## As₃S₇ glass
r²SCAN results
remark: a learned potential made the glass
static relative permittivity εr: 7.622